crystal & symmetry & functional & remark & result \\
\hline
ZnCN$_{2}$(110)/tetragonal BaTiO$_{3}$(110) interface & - & r2SCAN+rVV10 & - & work per unit area to separate the interface into two free surfaces 0.919 J/m2; minimum distance across the interface d$_{min}$ 1.98 Å; interfacial dipole energy 1.56 eV \\
MgTe$_{2}$O$_{5}$(010) covered by Ru(10$\bar{1}$0) & - & r2SCAN+rVV10 with HSE06 band edges & this method failed a lab check: a barrier's change between two metals on one substrate & E$_{c}$ − E$_{F}$ at the interface 2.12 eV; E$_{F}$ − E$_{v}$ at the interface 1.15 eV \\
WAl & P4/nmm & DFT (r2SCAN) & - & average volume per atom 15 Å^3/atom \\
BaZrO$_{3}$(110)/Zn$_{3}$P$_{2}$(100) interface, fit 2 & - & r2SCAN+rVV10 & - & work per unit area to separate the interface into two free surfaces 1.24 J/m2; minimum distance across the interface d$_{min}$ 1.93 Å; interfacial dipole energy -1.01 eV \\